a substitutional chlorine impurity (Cl_O) in low-density (5.53 g cm⁻³) amorphous InGaZnO4 (mean across sites) was studied in DD-PBE0 (remark: a learned potential made the glass; not checked against measurements; the sites that gave a value needn't be typical; some of the neutral vacancies are shallow in r2SCAN, and may ionise in a larger cell), where its Fermi level, counted upwards from the conduction band minimum, at which the ion takes two electrons and parts into a neutral O vacancy and a distant ion (charge +1) equals -0.15 eV.

Within PBEsol on HSE06 geometries, the Sc_Hf defect in HfO2 (hafnia) (No. 29) (charge 0, spin 1/2, about C1 symmetry, nucleus: Sc with 7 O at 2.11 to 2.31 Å, part of the defect, 2.16 Å from the atom with the most spin) (remark: a lower, rearranged state exists; the electron may be partly the host's own) is found to have a net spin within the atom's Voronoi cell of -0.010 electrons.